First-principles data

| Compound | Symmetry | System | Functional | Result | experiment |
|---|---|---|---|---|---|
| Li3Zn2Sn4 | P63/mmc | - | r2SCAN meta-GGA | calculated density 5.09 g cm⁻³; E_hull (compound itself excluded from the hull) 123 meV per atom; cohesive energy 2.46 eV atom⁻¹; density of states at the Fermi level 0.20 per eV per atom | - |
| W2TaHg3S6 | Pmc21 | - | r²SCAN+rVV10 | calculated band gap 0.0 eV | - |
| Ag2NiGa2Te5 | C2 | - | r²SCANh | largest site-resolved magnetic moment 1.37 Bohr magnetons; μ0M 0.00 T; lowest energy among non-FM spin configurations, referenced to FM -21 meV per magnetic atom | - |
| TlP | P212121 | (001) slab | r2SCAN meta-GGA | ionization energy 3.8 eV | - |
| TiAl5 | P6322 | - | r2SCAN meta-GGA | bulk modulus B0 103 GPa | - |
| In2TeS4 | I4/m | - | r²SCAN+rVV10 | LTC in the direction of easiest heat flow at 300 K from the phonon Boltzmann equation at the r2SCAN level 4.57 W/m·K | - |
| Be5Se4S | R3m | - | HSE06 hybrid DFT | calculated band gap 3.2 eV | - |
| MgSiO3 | R-3 | temperature: 300 | Boltzmann equation in PET-MAD, on a structure that the potential relaxed and DFT didn't | coherence fraction κC/κL at 300 K (MLIP, BTE) 2.41 %; proportion of heat-carrying phonon scattering due to 4-phonon interactions at 300 K (Peierls-Boltzmann equation, machine-learning force field) 2.9 %; phonon mean free path at which the normalized cumulative κL reaches 0.5 (BTE with an MLFF, T = 300 K) 38.3 nm; a-axis lattice thermal conductivity at 300 K (BTE, machine-learned potential) 25.55 W/m·K; b-axis lattice thermal conductivity at 300 K (machine-learned interatomic potential, phonon BTE) 25.55 W/m·K; lattice thermal conductivity along [001] at 300 K obtained by solving the BTE with MLIP force constants 18.75 W/m·K | MgSiO3 (enstatite, Pbca): thermal conductivity = 4.34 W/(m K) (293 K) |